Computed values

(112)-oriented Mn8Co13Sb8 surface (No. 119)
functional: DFT (r2SCAN)
surface energy per unit area: 1.47 J/m2

MgAl2Se4 (No. 82)
functional: r2SCAN+rVV10
self-trapping energy for holes: 0.33 eV
self-trapped hole level depth: 1.06 eV

Sr9Bi2Te6 (No. 12)
functional: hybrid DFT (HSE06)
calculated energy band gap: 0.64 eV

Zn13CrO14 (No. 1)
functional: DFT (PBEsol)
total magnetic moment per atom: 0.00 μ_B/atom